Computed values

compound, symmetry, functional, result
AgAu7CoSn3, #44, optB88-vdW, maximum local spin moment 1.216 μ_B
NaInSb, P1, GGA-PBEsol, theoretical energy gap 0.00 eV
Co2RbSe2, #139, GGA-PBEsol, magnetization M 0.35 Bohr magnetons per atom
SSe5VZr2, #156, r²SCAN+D3(BJ), N(E) within ~0.2 eV of EF 0.267 states/eV per atom; spin polarization ratio near the Fermi energy 70.39 %; maximum local spin moment 1.503 μ_B